compound & symmetry & functional & result \\
\hline
Al$_{4}$Au$_{3}$PdY$_{2}$ & P-4m2, No. 115 & r2SCAN meta-GGA & nearest-neighbour bond length d(Au–Al) 2.48 Å; nearest-neighbour bond length d(Pd–Al) 2.52 Å; nearest-neighbour bond length d(Y–Au) 3.25 Å \\
Zr$_{5}$Ge$_{2}$ & C2/c, No. 15 & r2SCAN meta-GGA & nearest-neighbour bond length d(Zr–Ge) 2.72 Å \\
Pb5Sn3Br16 & Cm & r²SCAN+rVV10 & nearest-neighbour bond length d(Sn–Br) 2.96 Å; nearest-neighbour bond length d(Pb–Br) 2.99 Å \\
Ru6ZnP4 & P-6m2 & r2SCAN meta-GGA & nearest-neighbour bond length d(Ru–P) 2.29 Å; nearest-neighbour bond length d(Zn–P) 2.86 Å \\
Hf3ZrZn4 & P4/mmm & r2SCAN meta-GGA & nearest-neighbour bond length d(Hf–Zn) 2.83 Å; nearest-neighbour bond length d(Zr–Zn) 2.88 Å \\
Ag$_{2}$Mg$_{3}$Sr & P6/mmm, No. 191 & r2SCAN meta-GGA & nearest-neighbour bond length d(Mg–Ag) 2.86 Å; nearest-neighbour bond length d(Sr–Ag) 3.52 Å \\
TiCr3Al2C2 & P3m1 & r2SCAN meta-GGA & nearest-neighbour bond length d(Cr–C) 1.98 Å; nearest-neighbour bond length d(Ti–C) 2.08 Å; nearest-neighbour bond length d(Cr–Al) 2.66 Å \\
NaLi2Mn(CO3)(PO4) & P-1, No. 2 & r²SCAN+U & nearest-neighbour bond length d(C–O) 1.27 Å; nearest-neighbour bond length d(P–O) 1.52 Å; nearest-neighbour bond length d(Li–O) 1.91 Å; nearest-neighbour bond length d(Mn–O) 2.08 Å; nearest-neighbour bond length d(Na–O) 2.29 Å \\
LaMnGa6 & P4/mmm & r2SCAN meta-GGA & closest Ga–Ga contact distance 2.44 Å; nearest-neighbour bond length d(Mn–Ga) 2.58 Å; nearest-neighbour bond length d(La–Ga) 3.26 Å \\
La$_{3}$Si$_{4}$ & Cmcm, No. 63 & r2SCAN meta-GGA & closest Si–Si contact distance 2.45 Å; nearest-neighbour bond length d(La–Si) 3.09 Å \\
NiCoNb & Cmcm, No. 63 & r2SCAN meta-GGA & nearest-neighbour bond length d(Co–Ni) 2.53 Å; nearest-neighbour bond length d(Nb–Ni) 2.54 Å \\
Hf$_{3}$K$_{2}$OF$_{12}$ & R-3m, No. 166 & r2SCAN meta-GGA & nearest-neighbour bond length d(Hf–F) 1.98 Å; nearest-neighbour bond length d(Hf–O) 2.05 Å; nearest-neighbour bond length d(K–F) 2.67 Å \\
Ga$_{2}$Zn$_{8}$Ag & C2/m, No. 12 & r2SCAN meta-GGA & closest Zn–Zn contact distance 2.54 Å; nearest-neighbour bond length d(Zn–Ga) 2.57 Å; nearest-neighbour bond length d(Ag–Zn) 2.63 Å \\
In$_{4}$Pd$_{3}$RhBa$_{2}$ & P-4m2, No. 115 & r2SCAN meta-GGA & nearest-neighbour bond length d(Pd–In) 2.69 Å; nearest-neighbour bond length d(Rh–In) 2.69 Å; nearest-neighbour bond length d(Ba–Rh) 3.49 Å \\
Zr5Sn3C & P63/mcm & r2SCAN meta-GGA & nearest-neighbour bond length d(Zr–C) 2.36 Å; closest Zr–Zr contact distance 2.92 Å; nearest-neighbour bond length d(Zr–Sn) 2.97 Å \\
Y4Mg3Au10 & Cmce & r2SCAN meta-GGA & closest Au–Au contact distance 2.78 Å; nearest-neighbour bond length d(Mg–Au) 2.81 Å; nearest-neighbour bond length d(Y–Au) 2.88 Å \\
Zn$_{6}$AuNi & C2/m, No. 12 & r2SCAN meta-GGA & nearest-neighbour bond length d(Ni–Zn) 2.45 Å; closest Zn–Zn contact distance 2.58 Å; nearest-neighbour bond length d(Au–Zn) 2.62 Å \\
Fr2VI6 & R-3m & r²SCAN+U+rVV10 & nearest-neighbour bond length d(V–I) 2.77 Å; nearest-neighbour bond length d(Fr–I) 4.03 Å \\
AlRhSrSi$_{2}$ & I-4m2, No. 119 & r2SCAN meta-GGA & nearest-neighbour bond length d(Al–Si) 2.50 Å; nearest-neighbour bond length d(Rh–Si) 2.50 Å; nearest-neighbour bond length d(Sr–Si) 3.17 Å \\
C$_{28}$H$_{34}$Cl$_{4}$Cu$_{2}$N$_{4}$O$_{2}$ & P1, No. 1 & r²SCAN+rVV10 & nearest-neighbour bond length d(H–O) 0.97 Å; nearest-neighbour bond length d(H–C) 1.08 Å; nearest-neighbour bond length d(N–C) 1.32 Å; closest C–C contact distance 1.38 Å; nearest-neighbour bond length d(N–Cu) 2.01 Å; nearest-neighbour bond length d(H–Cl) 2.23 Å \\
YKCs$_{2}$F$_{6}$ & Fm-3m, No. 225 & r2SCAN meta-GGA & nearest-neighbour bond length d(Y–F) 2.17 Å; nearest-neighbour bond length d(K–F) 2.55 Å; nearest-neighbour bond length d(Cs–F) 3.34 Å \\
Ca3Ga4Ge2 & P-62m & r2SCAN meta-GGA & nearest-neighbour bond length d(Ga–Ge) 2.72 Å; closest Ga–Ga contact distance 2.81 Å; nearest-neighbour bond length d(Ca–Ga) 2.94 Å \\
CrMo$_{4}$V$_{5}$ & P4/mmm, No. 123 & r2SCAN meta-GGA & nearest-neighbour bond length d(V–Cr) 2.60 Å; nearest-neighbour bond length d(V–Mo) 2.64 Å \\
Mn$_{2}$BiTlO$_{6}$ & R3, No. 146 & r²SCAN+U & nearest-neighbour bond length d(Mn–O) 1.91 Å; nearest-neighbour bond length d(Tl–O) 2.23 Å; nearest-neighbour bond length d(Bi–O) 2.37 Å \\